According to HSE, tetragonal AgBaF₄ in No. 140 has a calculated direct band gap of 3.19 eV.